formula; system; theory; remark; interfacial work of adhesion between TaN and the underlying Ru [J m⁻²]; W_ad between the TaN and the upper Ru [J m⁻²]
Ru(0001)/TaN(111)/Ru(0001) junction with an 7-atomic-plane, N-terminated rock-salt TaN spacer between hcp Ru electrodes; written from the bottom layer up, lattice-matched with 4:3:4 surface cells, strains up to 0.3%, close-packed rows misoriented by 30° at the lower interface and 30° at the upper; GGA-PBEsol; "the same calculation in r2SCAN missed its lab check; an idealized interface; a layer is distorted or partly rebuilt; this functional has a lower form; counted to the lower form of the bare face"; 1.17; 1.17